Simulation summary

ScZnInGa intermetallic (space group Pmmm, No. 47) by r²SCAN => quadrupole coupling size (Zn) 8.02 MHz, highest NQR line (Zn) 2.34 MHz, field gradient Vzz (In) 9.97 ×10²¹ V/m², field gradient's asymmetry (In) 0.29, quadrupole coupling size (In) 186 MHz, highest NQR line (In) 30.8 MHz
lanthanum rhodium gallium silicide LaRh$_2$GaSi (space group P4/nmm, No. 129) by r²SCAN => quadrupole coupling size (Ga) 15.8 MHz, highest NQR line (Ga) 7.91 MHz, field gradient Vzz (Si) -1.84 ×10²¹ V/m², field gradient's asymmetry (Si) 0.00
Ba$_2$Zn$_6$GaAl intermetallic (space group C2/m, No. 12) by r²SCAN => quadrupole coupling size (Ga) 15.7 MHz, highest NQR line (Ga) 8.24 MHz, field gradient Vzz (Al) 0.87 ×10²¹ V/m², field gradient's asymmetry (Al) 0.43, quadrupole coupling size (Al) 3.09 MHz, highest NQR line (Al) 0.897 MHz
Sr3Ta4O12 (space group Im-3) by r²SCAN => quadrupole coupling size (Ta) 775 MHz, highest NQR line (Ta) 166 MHz, field gradient Vzz (O) -1.20 ×10²¹ V/m², field gradient's asymmetry (O) 0.73, quadrupole coupling size (O) 0.742 MHz, highest NQR line (O) 0.205 MHz
CeBiOSe$_2$ (space group P4/nmm, No. 129) by r²SCAN => quadrupole coupling size (O) 0.090 MHz, highest NQR line (O) 0.024 MHz
cobalt oxide CoO$_2$ (space group C2/m, No. 12) by r2SCAN+U+rVV10 => quadrupole coupling size (O) 1.60 MHz, highest NQR line (O) 0.479 MHz
RbSbOSe (space group Cc, No. 9) by r2SCAN+rVV10 => quadrupole coupling size (Sb) 421 MHz, highest NQR line (Sb) 124 MHz, field gradient Vzz (O) -9.13 ×10²¹ V/m², field gradient's asymmetry (O) 0.83, quadrupole coupling size (O) 5.65 MHz, highest NQR line (O) 1.54 MHz
protactinium vanadium cobalt hydride PaVCo$_2$H$_6$ (space group R$\bar{3}$m, No. 166) by r²SCAN => quadrupole coupling size (Co) 6.61 MHz, highest NQR line (Co) 1.42 MHz, field gradient Vzz (H) 0.36 ×10²¹ V/m², field gradient's asymmetry (H) 0.63, quadrupole coupling size (H) 0.025 MHz, highest NQR line (H) 0.023 MHz
Ta$_2$Co$_3$Ru intermetallic (space group P6$_3$/mmc, No. 194) by r²SCAN => quadrupole coupling size (Co) 22.8 MHz, highest NQR line (Co) 4.89 MHz, field gradient Vzz (Ru) -0.89 ×10²¹ V/m², field gradient's asymmetry (Ru) 0.75, quadrupole coupling size (Ru) 9.94 MHz, highest NQR line (Ru) 2.74 MHz
Ti$_4$MoBi intermetallic (space group C2/m, No. 12) by r²SCAN => quadrupole coupling size (Bi) 181 MHz, highest NQR line (Bi) 29.5 MHz
Y$_4$BSe$_2$S (space group I$\bar{4}$m2, No. 119) by r²SCAN => quadrupole coupling size (S) 2.44 MHz, highest NQR line (S) 1.22 MHz
PbRhH$_2$F$_8$ (space group C2/m, No. 12) by r2SCAN+rVV10 => quadrupole coupling size (H) 0.153 MHz, highest NQR line (H) 0.116 MHz
Cs2KTlAs2 (space group Ibam) by r2SCAN+rVV10 => quadrupole coupling size (K) 3.46 MHz, highest NQR line (K) 1.99 MHz, field gradient Vzz (Tl) -1.47 ×10²¹ V/m², field gradient's asymmetry (Tl) 0.20, field gradient Vzz (As) -21.5 ×10²¹ V/m², field gradient's asymmetry (As) 0.10
Mo3NNiPt (space group P213, cubic) by r²SCAN => quadrupole coupling size (Ni) 4.08 MHz, highest NQR line (Ni) 2.04 MHz, field gradient Vzz (N) 0.33 ×10²¹ V/m², field gradient's asymmetry (N) 0.00, quadrupole coupling size (N) 0.164 MHz, highest NQR line (N) 0.123 MHz
Ca4RuZn (space group C2/c) by r²SCAN => quadrupole coupling size (Zn) 3.19 MHz, highest NQR line (Zn) 0.956 MHz
SrMo(PO$_4$)$_2$ (space group P$\bar{1}$, No. 2) by r2SCAN+U => quadrupole coupling size (Mo) 4.77 MHz, highest NQR line (Mo) 1.40 MHz
Ta$_2$NiRh intermetallic (space group I4/mmm, No. 139) by r²SCAN => quadrupole coupling size (Ni) 5.81 MHz, highest NQR line (Ni) 2.91 MHz, field gradient Vzz (Rh) -2.94 ×10²¹ V/m², field gradient's asymmetry (Rh) 0.00
B4CeCo4 (space group P42/nmc, tetragonal) by r²SCAN => quadrupole coupling size (B) 0.448 MHz, highest NQR line (B) 0.229 MHz
LaTiO$_2$N (space group I2$_1$2$_1$2$_1$, No. 24) by r²SCAN => quadrupole coupling size (Ti) 13.9 MHz, highest NQR line (Ti) 2.76 MHz, field gradient Vzz (N) -2.29 ×10²¹ V/m², field gradient's asymmetry (N) 0.12, quadrupole coupling size (N) 1.13 MHz, highest NQR line (N) 0.884 MHz
strontium magnesium niobium oxide Sr$_3$MgNb$_2$O$_9$ (space group P$\bar{3}$m1, No. 164) by r²SCAN => quadrupole coupling size (Nb) 8.19 MHz, highest NQR line (Nb) 1.36 MHz
sodium lithium aluminum hydride NaLi$_2$AlH$_6$ (space group R3, No. 146) by r²SCAN => quadrupole coupling size (Al) 0.033 MHz, highest NQR line (Al) 0.010 MHz
potassium lithium neptunium telluride K$_2$Li$_2$NpTe$_4$ (space group C2/m, No. 12) by r2SCAN+rVV10 => quadrupole coupling size (Li) 0.022 MHz, highest NQR line (Li) 0.011 MHz
lanthanum ruthenium arsenide LaRuAs$_2$ (space group I4/mmm, No. 139) by r²SCAN => quadrupole coupling size (Ru) 38.0 MHz, highest NQR line (Ru) 11.4 MHz
Rb2Co3AcF12 (space group R-3) by r2SCAN+U => quadrupole coupling size (Co) 99.1 MHz, highest NQR line (Co) 20.5 MHz, field gradient Vzz (Ac) 37.3 ×10²¹ V/m², field gradient's asymmetry (Ac) 0.00